Computed values

* BiVO₄ (space group Cmmm): r2SCAN meta-GGA heat of formation -1.80 eV per atom
* TlInN₂ (space group P3m1): DFT (PBE) heat of formation 0.40 eV per atom
* ordered SnZr₀.₅Hf₀.₅O₃ (space group R3m): MACE-MPA-0 (machine-learned potential) heat of formation -2.64 eV per atom
* HfNbCN (space group P6̄m2): DFT (PBEsol) heat of formation -1.00 eV per atom
* MnP-type NiSi: LAK (remark: doubtful: it includes the strain energy of another functional's geometry) heat of formation -0.32 eV per atom; vs measured: formation enthalpy = -89.6 kJ/mol (298 K)
* TiSn₂S₄Se₂, ultrathin sheet: DFT (PBE) heat of formation -0.60 eV per atom
* MgTiO3 (space group I4/mcm): SevenNet-0 (machine-learned potential) heat of formation -2.74 eV per atom; vs measured: MgTiO3 (geikielite, rhombohedral, R-3): formation enthalpy = -1573 kJ/mol (298 K)
* InAlPAs (space group P3m1): DFT-LDA heat of formation -0.34 eV per atom
* Co₄Cu₃Al₇ (space group P3m1): SevenNet-l3i5 (machine-learned potential) heat of formation -0.09 eV per atom
* NbNiSi (space group F-43m): DFT (PBEsol) heat of formation -0.43 eV per atom
* TaWS₂Se₂ (space group P3m1): PET-OMat-S (machine-learned potential) (remark: doubtful: it includes the strain energy of another functional's geometry) heat of formation -0.77 eV per atom
* SrCdAsF (space group P4/nmm): DFT (PBEsol) heat of formation -1.84 eV per atom
* ordered MnGeSeTe₀.₅S₀.₅ (space group Pm): r2SCAN meta-GGA (remark: not the ground state; doubtful: it includes the strain energy of another functional's geometry) heat of formation -0.40 eV per atom
* ordered Zn₀.₇₅Hg₀.₂₅Te (space group R3m): rev-vdW-DF2 heat of formation -0.32 eV per atom
* ScBa₂NbO₆ (space group Amm2): DFT (PBE) heat of formation -3.08 eV per atom
* YGaN₂ (space group P3m1): DFT (PBE) heat of formation -0.80 eV per atom
* Sn₃WO₈ (space group P2): r2SCAN+rVV10 (remark: doubtful: it includes the strain energy of another functional's geometry) heat of formation -1.92 eV per atom
* EuIn₂Al₂ (space group Imm2): DFT (PBEsol) heat of formation -0.25 eV per atom
* ordered In₀.₅Ga₀.₅As₀.₅P₀.₅ (space group Pmm2): DFT-LDA (remark: doubtful: it includes the strain energy of another functional's geometry) heat of formation -0.23 eV per atom
* ordered GeS₀.₂₅Se₀.₂₅Te₀.₅ (space group Pm): SCAN (remark: doubtful: it includes the strain energy of another functional's geometry) heat of formation -0.09 eV per atom
* SnGePb14 (space group P-42m): PET-OMat-S (machine-learned potential) heat of formation 0.27 eV per atom
* GeSi₂O₆ (space group C2): r2SCAN meta-GGA heat of formation -2.59 eV per atom
* Na₂CeYSe₄ (space group C2/m): MACE-MPA-0 (machine-learned potential) heat of formation -1.67 eV per atom
* ordered WS₀.₇₅Se₁.₂₅ (space group P3m1), ordered P3m1 structure with 30% unlike-atom pairs: PET-OMAD-S+D3(BJ) (machine-learned potential) heat of formation -0.74 eV per atom